According to r2SCAN, BZBP (Pmn2₁) (at 300 K) has a phonon frequency below which 50% of the heat is carried of 49 cm-1 and a phonon frequency below which 90% of the heat is carried of 369 cm-1.

At the r²SCAN+rVV10 level, Ba₆Zn₆ZrS₁₄ (I4/mcm) (at 600 K) shows a phonon frequency below which 50% of the heat is carried for a grain size of 100 nm of 40 cm-1 and a phonon frequency below which 90% of the heat is carried for a grain size of 100 nm of 280 cm-1.

According to r2SCAN, MgAl₂GeN₄ (I-42m) has a highest lattice vibrational frequency of 856 cm-1, a highest LO phonon frequency at Γ of 856 cm-1, a ⟨ωph⟩ of 489 cm-1, a Debye temperature θD from the average phonon frequency of 939 K, a widest phononic band gap of 34 cm-1 and a vibrational energy at 0 K of 91.0 meV per atom.

At the r2SCAN level, Ruddlesden-Popper SrLa₂Al₂O₇ shows a vibrational free energy F_vib at T = 50 K of 64 meV per atom, a vibrational free energy F_vib at T = 100 K of 63 meV per atom, a vibrational free energy F_vib at T = 200 K of 54 meV per atom, a vibrational free energy F_vib at T = 298 K of 38 meV per atom, a vibrational free energy F_vib at T = 600 K of -49 meV per atom and a vibrational free energy F_vib at T = 1000 K of -220 meV per atom.